{"formula": "Ta2SnSiC4", "sg": "P3m1", "case": "1 + 1 superlattice", "xc": "DFT-PBEsol", "formation enthalpy [eV atom⁻¹]": 0.36}
{"formula": "niobium diselenide", "case": "two-dimensional (2D) nanosheet, two layers, turned 180°, Se over a hollow", "xc": "DFT (LDA)", "DOS within ~0.2 eV of E_F [states/eV per atom]": 0.845, "bilayer E_bind per unit area [J/m²]": 0.360}
{"formula": "Cu2Ni2RhCo", "sg": "P3m1, no. 156", "case": "1 + 1 superlattice", "xc": "PET-OMat-S (machine-learned potential)", "formation enthalpy [eV atom⁻¹]": 0.08}
{"formula": "CrMnN2F2", "sg": "Cmmm, no. 65", "case": "1 + 1 superlattice", "xc": "DFT-PBEsol", "DOS within ~0.4 eV of E_F [states/eV per atom]": 0.359, "near-E_F spin polarization [%]": 90.20, "maximum atom-resolved spin moment [μB]": 2.660}
{"formula": "CdMg3S4", "sg": "Cm", "xc": "TPSS", "harmonic mean of the directional hole effective masses [m_0]": 0.657}
{"formula": "ordered AlP0.75As0.25", "sg": "Amm2, no. 38", "xc": "DFT-PBE", "longitudinal acoustic velocity (polycrystalline average) [km/s]": 7.226, "aggregate shear-wave velocity V_S [km/s]": 4.123, "θ_D from elastic constants [K]": 490.6}
{"formula": "cesium tetrafluoroaluminate", "sg": "I-4m2, no. 119", "xc": "DFT-r2SCAN", "density [g/cm^3]": 3.416, "mean nearest-neighbour distance [angstrom]": 1.912, "a-axis lattice constant [angstrom]": 7.533, "cell parameter along the c axis [angstrom]": 4.041, "average distance d_avg from Cs to the 8 nearest atoms [angstrom]": 3.099}
{"formula": "Bi2S3", "case": "sheet, two layers, turned 180°, S over S", "xc": "HSE06@PBE", "theoretical band gap [eV]": 1.56}